Simulation summary

According to PBE, a neutral Cu-on-Al antisite in Cu2AlGaO4 (P-3m1) (32-atom cell) has a mean outward NN displacement Δr around the defect of 0.093 Å and a maximum host-atom displacement Δr_max of 0.095 Å. At the r²SCAN level, neutral Th_Al in tetragonal ThAl4C4 (#87) (27-site supercell) shows a mean outward NN displacement Δr around the defect of 0.207 Å and a maximum host-atom displacement Δr_max of 0.319 Å. According to PBE, neutral Ga_Al (site 1 of 5) in monoclinic GaAl5P6 (#8) (36-site supercell) has a mean outward NN displacement Δr around the defect of 0.005 Å and a maximum host-atom displacement Δr_max of 0.011 Å. At the r²SCAN level, neutral V_Te (3-fold site) in tetragonal Ga2Te5 (#87) (28-site supercell) shows a mean outward NN displacement Δr around the defect of -0.331 Å and a maximum host-atom displacement Δr_max of 0.422 Å. According to PBEsol, neutral V_O (site 2 of 2) in rhombohedral ScGaAl2O6 (#146) (40-site supercell) has a mean outward NN displacement Δr around the defect of -0.048 Å and a maximum host-atom displacement Δr_max of 0.216 Å. According to PBE+D3(BJ), neutral V_Sn in monoclinic TiSnS4 (#10) (24-site supercell) (remark: doubtful: the cell, or its vacuum, may be too small for this result) has a mean outward NN displacement Δr around the defect of -0.151 Å and a maximum host-atom displacement Δr_max of 0.929 Å. At the PBEsol level, neutral V_C in monoclinic Ti2HfCN2 (#8) ((11-20)-oriented, in-plane biaxial strain of -1.5%, supercell size 24 atoms) shows a mean outward NN displacement Δr around the defect of 0.061 Å and a maximum host-atom displacement Δr_max of 0.093 Å. According to r²SCAN, a neutral As vacancy in Ga4P2SbAs (I-4) (40-atom cell) has a mean outward NN displacement Δr around the defect of -0.183 Å and a maximum host-atom displacement Δr_max of 0.713 Å. At the PBE level, neutral V_N in layered hexagonal AlN (32-site supercell) shows a mean outward NN displacement Δr around the defect of -0.014 Å and a maximum host-atom displacement Δr_max of 0.107 Å. According to rev-vdW-DF2, a neutral Mo-on-Te antisite (next to 3 Mo) in WMoSe2Te2 (P3m1) (24-atom cell) has a mean outward NN displacement Δr around the defect of -0.099 Å and a maximum host-atom displacement Δr_max of 0.114 Å. According to PBE, a neutral Ru vacancy (site 2 of 3) in Ru5Pt (P-6m2) (under +1.5% of biaxial strain in the (0001) plane, 24-atom cell) has a mean outward NN displacement Δr around the defect of -0.039 Å and a maximum host-atom displacement Δr_max of 0.116 Å. At the r²SCAN level, neutral V_In in tetragonal ordered In0.5Al0.5N (#122) (32-site supercell) shows a mean outward NN displacement Δr around the defect of 0.327 Å and a maximum host-atom displacement Δr_max of 0.331 Å. According to PBEsol, a neutral O vacancy (next to 1 Mg and 3 Zn) in MgCdZn4O6 (Pmm2) (24-atom cell) has a mean outward NN displacement Δr around the defect of -0.109 Å and a maximum host-atom displacement Δr_max of 0.290 Å. According to PBEsol, neutral V_B in rhombohedral SrAl2B2O7 (#155) (36-site supercell) has a mean outward NN displacement Δr around the defect of -0.105 Å and a maximum host-atom displacement Δr_max of 0.436 Å. According to PBEsol, neutral Ni_Fe (next to 4 Ni and 8 Pt) in tetragonal Fe2Pt3Ni3 (#115) ((001)-oriented, in-plane biaxial strain of -2%, supercell size 32 atoms) has a mean outward NN displacement Δr around the defect of 0.003 Å and a maximum host-atom displacement Δr_max of 0.014 Å. At the PBEsol level, neutral V_N in tetragonal TiHfCN (#123) (32-site supercell) shows a mean outward NN displacement Δr around the defect of 0.128 Å and a maximum host-atom displacement Δr_max of 0.154 Å. According to r²SCAN, neutral V_Ta in tetragonal Ta4N5 (#87) (36-site supercell) has a mean outward NN displacement Δr around the defect of 0.051 Å and a maximum host-atom displacement Δr_max of 0.233 Å. According to PBE+D3(BJ), a neutral Ga vacancy in In3GaSe3S (P3m1) (32-atom cell) has a mean outward NN displacement Δr around the defect of -0.528 Å and a maximum host-atom displacement Δr_max of 1.072 Å. According to LDA, neutral V_Al in rhombohedral MnFe2Al (#166) (32-site supercell) has a mean outward NN displacement Δr around the defect of -0.092 Å and a maximum host-atom displacement Δr_max of 0.110 Å. According to PBE, a neutral Zn vacancy in wurtzite ZnS (P63mc) (under -1% of biaxial strain in the (0001) plane, 36-atom cell) has a mean outward NN displacement Δr around the defect of -0.057 Å and a maximum host-atom displacement Δr_max of 0.078 Å. According to LDA, neutral V_Al in tetragonal NbRu2Al (#123) (32-site supercell) has a mean outward NN displacement Δr around the defect of 0.013 Å and a maximum host-atom displacement Δr_max of 0.073 Å. According to PBE, neutral V_As (site 3 of 3) in rhombohedral Al7P4As3 (#160) (42-site supercell) has a mean outward NN displacement Δr around the defect of -0.287 Å and a maximum host-atom displacement Δr_max of 0.387 Å. According to PBE, neutral V_C (site 1 of 3) in rhombohedral TaNb3C3 (#160) (+1.5% biaxial strain in the (0001) plane of the ordered structure, 28-atom supercell) has a mean outward NN displacement Δr around the defect of 0.038 Å and a maximum host-atom displacement Δr_max of 0.080 Å. According to PBEsol, neutral In_Ga in tetragonal ordered In0.5Ga0.25Al0.25N (#82) (32-site supercell) has a mean outward NN displacement Δr around the defect of 0.159 Å and a maximum host-atom displacement Δr_max of 0.162 Å. According to PBEsol, a neutral Al vacancy (site 8 of 8) in Al4P3As (Pm) (32-atom cell) has a mean outward NN displacement Δr around the defect of -0.141 Å and a maximum host-atom displacement Δr_max of 0.370 Å. According to rev-vdW-DF2, neutral V_Ti (3-fold site) in hexagonal Ti2OSSe (#187) (30-site supercell) has a mean outward NN displacement Δr around the defect of 0.417 Å and a maximum host-atom displacement Δr_max of 0.418 Å. At the PBEsol level, neutral V_As in tetragonal Ga3P2As (#115) (24-site supercell) shows a mean outward NN displacement Δr around the defect of -0.207 Å and a maximum host-atom displacement Δr_max of 0.813 Å. At the PBEsol level, a neutral Mg vacancy (site 1 of 3) in MgZnO2 (P3m1) (36-atom cell) shows a mean outward NN displacement Δr around the defect of 0.321 Å and a maximum host-atom displacement Δr_max of 0.354 Å. At the PBEsol level, neutral Br_Ag in rhombohedral NaAgClBr (#160) (28-site supercell) shows a mean outward NN displacement Δr around the defect of 0.222 Å and a maximum host-atom displacement Δr_max of 0.582 Å. At the PBE+D3(BJ) level, a neutral S vacancy (site 4 of 7) in W2Mo2SeS7 (Cm) (24-atom cell) shows a mean outward NN displacement Δr around the defect of -0.048 Å and a maximum host-atom displacement Δr_max of 0.058 Å. At the PBE level, a neutral Mg vacancy (site 7 of 8) in Mg8S7Se (P3m1) (48-atom cell) shows a mean outward NN displacement Δr around the defect of 0.129 Å and a maximum host-atom displacement Δr_max of 0.143 Å. At the r²SCAN level, neutral V_Br in tetragonal CuAgBr2 (#115) (32-site supercell) shows a mean outward NN displacement Δr around the defect of -1.005 Å and a maximum host-atom displacement Δr_max of 1.293 Å.